Computed values

crystal, system, theory, remark, transition-state Bader charge of the reacting Si atom [e], transition-state Bader charge of the reacting Ru atom [e]
a-SiO2 (4.1 Si-CH3/nm²), "reaction RuO4 → RuO4 (which only trades O with the surface, and is left with no bond to it), 1.45 nm² supercell", r²SCAN+rVV10, one patch of a glass that a learned potential made; the saddle may be that of another motion; the slab may have a lower form, 3.34, 2.47